Y3Si3O10F [P21/c]; r²SCAN; elastic constant C46: -16.1 GPa
Si [Cmcm]; r²SCAN; DOS effective mass md* of the conduction band: 2.2 m0; effective DOS Nc (T = 300 K): 8e+19 per cm³; energy distance from the lowest conduction band to the next: 0.00 eV; valence-band hole effective mass: 1.1 m0; valence-band density-of-states effective mass: 3.2 m0; valence-band effective DOS at 300 K: 1.5e+20 per cm³ [measured: Si (Fd-3m): hole mass = 0.49 m_e (300 K)]
Li3CdF6 [R3]; r²SCAN; Js: 0.11 T; P(EF): -100 %
Tl2NbOF5 [I4mm]; r²SCAN+rVV10; conduction-band effective mass: 11.00 m0
Hf6PdSn [Pm-3]; r²SCAN; Js: 0.022 T; P(EF): -8 %
ordered LaIn1.5Ga0.5 [Pmm2]; r²SCAN; unscreened Drude plasma energy: 3.50 eV; smallest eigenvalue of the unscreened plasma frequency tensor: 3.06 eV; lowest volume plasmon energy Ep: 11.86 eV; fraction of incident sunlight absorbed by an opaque specimen: 50 %; visible transmittance T_vis at a film thickness of 10 nm: 31 %; hyperbolic spectral bandwidth Δ(ħω): 0.00 eV
YIn(BO3)2 [R-3]; r²SCAN; conduction-band effective mass: 0.61 m0
MnFe3B4 [Pmm2]; r²SCAN; ωp: 4.58 eV; r.m.s. Fermi speed: 3.95 ×10⁵ m/s; electrical resistivity times electron MFP: 10.5 ×10⁻¹⁶ Ω m²; lowest Drude plasma frequency: 3.91 eV; largest principal plasma frequency: 5.20 eV; ρ × λ (best axis): 7.87 ×10⁻¹⁶ Ω m²
CeMgCl6 [C2/m]; r²SCAN+rVV10; DOS effective mass md* of the conduction band: 46 m0; effective DOS Nc (T = 300 K): 7.9e+21 per cm³; energy distance from the lowest conduction band to the next: 0.08 eV; valence-band hole effective mass: 2.5 m0; in-plane hole mass: 1.9 m0; valence-band density-of-states effective mass: 4.3 m0
Na2LiSnBr6 [R3]; r²SCAN+rVV10 shifted to the HSE06 gap; refractive index in the long-wavelength limit: 1.98; electronic part of the relative permittivity (εel): 3.93; real part of the complex refractive index at 589 nm: 2.06; long-wavelength birefringence: 0.028; birefringence Δn at 589 nm: 0.086; photon energy at which the direct absorption coefficient reaches 1 μm⁻¹: 0.88 eV
Na3Ni2PdO6 [C2/m]; HSE06; calculated Eg^dir: 0.44 eV
Y2N [R-3m]; r²SCAN+rVV10; Vzz at the Y nucleus: -0.42 ×10²¹ V/m²; quadrupole asymmetry parameter for yttrium: 0.00; Vzz at the N nucleus: 0.40 ×10²¹ V/m²; quadrupole asymmetry parameter for nitrogen: 0.00; N quadrupolar coupling magnitude: 0.199 MHz; maximum nitrogen nuclear quadrupole resonance (NQR) frequency: 0.150 MHz
KGd2CuS4 [Cmcm]; r²SCAN; K 3p electron count per atom (filled states): 6.0; VBM-referenced center of mass of the occupied K 3p partial DOS: -13.56 eV; Gd 5d electron count per atom (filled states): 1.8; Gd 4f electron count per atom (filled states): 7.1; VBM-referenced center of mass of the occupied Gd 4f partial DOS: -4.85 eV; Cu 3d electron count per atom (filled states): 9.7
Rb3Y3PuS8 [R-3m]; r²SCAN+rVV10; mean atoms-in-molecules (AIM) basin volume for Rb: 27.9 Å³; mean atoms-in-molecules (AIM) basin volume for Y: 14.6 Å³; mean atoms-in-molecules (AIM) basin volume for Pu: 18.8 Å³; mean atoms-in-molecules (AIM) basin volume for S: 33.6 Å³
Ba3Ga2Si4 [C2/m]; r²SCAN; elastic constant C11: 106 GPa; elastic constant C12: 28.7 GPa; elastic constant C13: 25.0 GPa; elastic constant C22: 107 GPa; elastic constant C23: 29.5 GPa; elastic constant C33: 115 GPa
PuVO5 [C2/c]; r²SCAN; dNN(V–O): 1.70 angstrom; dNN(Pu–O): 2.05 angstrom